With RPBE//r2SCAN+rVV10, we obtain for the reaction 2 N(surface) + 3 H2O(g) → 3 O(surface) + 2 NH3(g) on rearranged form of bare β-Si3N4(0001), after replacing 2 N by 3 O at 5.3 places per nm² (1.50 nm² supercell) (remark: not checked against measurements; a rebuilt layer, which a real surface needn't reach; its edge-sharing tetrahedra may be unusually reactive; the slab may be too thin) an avg. reaction energy, zero to current coverage of -4.51 eV and an average ΔE of reaction over the coverage range from 4.0 per nm² to the present coverage of -3.90 eV. Calculations on the gas-phase reaction Si(OMe)3(OtBu) → Si(OH)(OMe)3 + Me2C=CH2 with ωB97M-V//PBE0-D3(BJ) (remark: not checked against measurements) yield a ΔH_298K for the reaction of 64.8 kJ mol⁻¹, a ΔrG (298 K, 1 bar) of 8 kJ mol⁻¹, a ΔrG (500 K, 1 bar) of -33 kJ mol⁻¹ and a ΔrG (700 K, 1 bar) of -74 kJ mol⁻¹. With r2SCAN+rVV10//rev-vdW-DF2, we obtain for N adatoms on the Ni-terminated (100) surface of δ-Ni2Si (axes b < a < c) (supercell area of 1.05 nm²) (remark: not checked against measurements; the surface itself rearranges; may be far too high, as forms that rebuild the surface were set aside) an average formation energy per adsorbed species at 7.6 per square nanometre, relative to N2 in the gas phase of 0.28 eV and an average formation energy per adsorbed species at 9.6 per square nanometre, relative to N2 in the gas phase of 0.35 eV. With ωB97M-V//ωB97X-D3(BJ), we obtain for the gas-phase dissociative electron attachment e⁻ + Rh(Me-amd)(C2H4) → Rh(Me-amd)⁻ + C2H4 (Me-amd: N,N'-dimethylacetamidinato) (remark: not checked against measurements; a ground state's spin is unsure) a 0 K thermochemical threshold energy of 1.60 eV. With RPBE//r2SCAN+rVV10, we obtain for the reaction H(g) → H(surface) on reconstruction of the clean β-phase Ga2O3 (010) face, decorated with 2.9 hydrogen adatoms per nm² (1.37 nm² supercell) (remark: not checked against measurements; a rebuilt layer, which a real surface needn't reach) an avg. reaction energy, zero to current coverage of -2.72 eV. Calculations on Co_Si in 3C-silicon carbide (q = +1, defect density 1×10²⁰ cm⁻³, without phonon-carrier scattering) with HSE06 (partly with r2SCAN force constants) + T-matrix and Boltzmann transport (remark: the same calculation in r2SCAN missed its lab check on dopants that give free carriers; the defect's scattering is probably a little low; may not be converged in the phonon mesh; from a small supercell, whose images affect the defect strongly) yield a lattice thermal conductivity (T = 300 K, boundary mean free path Λb = 20 nm) of 30.9 W/mK, a lattice thermal conductivity (T = 300 K, boundary mean free path Λb = 100 nm) of 70.0 W/mK and a lattice thermal conductivity (T = 300 K, boundary mean free path Λb = 1000 nm) of 134 W/mK. With harmonic transition-state theory on rev-vdW-DF2, we obtain for the elementary step *Si(CH3)2(OC(CH3)(CHC(CH3)(O))) → *Si(CH3)(OC(CH3)(CHC(CH3)(O))) + *CH3 over Ni(111) (remark: this method missed its lab check on barriers) a log10(k1/s⁻¹), forward step, T = 200 °C of 8.4, a log10(k1/s⁻¹), forward step, T = 300 °C of 9.1, a log10(k1/s⁻¹), forward step, T = 400 °C of 9.6 and a base-10 logarithm of the per-site reverse rate constant in s⁻¹ at 300 °C and unit coverages of 7.3. Calculations on the clean Cu(110) surface after uptake of 8.4 Cl atoms/nm² (0.72 nm² supercell) with r2SCAN+rVV10 yield a Q_Bader (mean) of added Cl bound to 2 Cu of -0.51 e and an average Cl–Cu distance for added Cl with 2 bonded Cu neighbours of 2.259 Å. Calculations on SiHI2 adsorbed on Si-terminated PtSi(011) (axes b < a < c) precovered with 3.8 CH2CHCH2 per nm² (supercell area of 1.58 nm²) with rev-vdW-DF2 yield a net Bader charge of the adsorbate of -0.16 e, a change in surface work function after adsorption of 0.34 eV and an upper end of the adsorbate's harmonic vibrational spectrum of 2141 1/cm. Calculations on a surface O atom (bonded to 3 La, and to Si of the adsorbate; 0.5 Å above the adsorbate-free surface's top heavy atom) beside the adsorbed product of the step SiMe3(NMe2) → SiMe3* + NMe2* on bare hexagonal La2O3(0001) surface (θ = 0.83 nm⁻²) with PBEsol ΔSCF on r2SCAN+rVV10 geometries (remark: its lab check passed, but had no case like this; the substrate's O line converged slowly; the product may have lower forms; a little less sure, as it converged slowly) yield an O 1s chemical shift referenced to the substrate's own O 1s line of 1.82 eV. Calculations on the (V_O–Hf_Si) defect complex in alpha-quartz silica (N↑ − N↓ equivalent to 0 μB at q = 0 and 1 μB at q = -1) with r2SCAN (remark: the same atoms are lower as another defect; such values missed their lab check) yield an emission FWHM at 0 K for hole capture in charge state -1 of 0.60 eV. Calculations on the gas-phase reaction Al(NMe2)3 → AlH(NMe2)2 + MeN=CH2 with PBE0-D3(BJ) (remark: not checked against measurements; the saddle lies below the separated products) yield a single-step barrier height in enthalpy at 298 K of 174.6 kJ mol⁻¹ and a STS − S_reactants at 298 K and 1 bar, single step of 14 J/(mol K). With LAK on r2SCAN geometries, we obtain for an O atom (bonded to 2 In and 1 Ga at 1.84 to 2.13 Å) in a-InGaZnO4 at a low density of 4.75 g/cm³ (no defects, quench #3) (remark: such values missed their lab check; a learned potential made the glass) a C_Q(¹⁷O) of 4.76 MHz. Calculations on the reaction Ir(EtCp)(cod)* → Ir(cyclo[C(CHCH3)CHCHCHCH])(cod)* + H* on Ir(111) precovered with 5.6 NH per nm² (1.61 nm² cell, cod: 1,5-cyclooctadiene) with optB88-vdW//rev-vdW-DF2 (remark: the same calculation in rev-vdW-DF2 missed its lab check on clean surfaces' barriers; the layer has a lower arrangement that the search missed; the layer rearranges into a lower form than its reference; the search may have missed a lower arrangement of the layer; it binds differently on the clean surface) yield a transition-state energy relative to that on the clean surface, both referenced to the gas phase of 0.94 eV. With HSE06+rVV10 on r2SCAN+rVV10 geometries, we obtain for single Sc atom on freestanding 1H-WS2 monolayer with an S divacancy formed by removing the top and bottom S atoms of one column (initial adsorption site, periodic layer of 79 atoms per supercell) a highest occupied eigenvalue aligned to the electrostatic vacuum potential on the atom's side of -5.09 eV and a LUMO level, with the atom-side vacuum level as zero of -3.90 eV. Calculations on the gas-phase reaction AlCl3 + HCOOH → Al(HCOO)Cl2 + HCl with CCSD(T)//ωB97X-D3(BJ) yield a 298 K reaction enthalpy of -57.6 kJ mol⁻¹.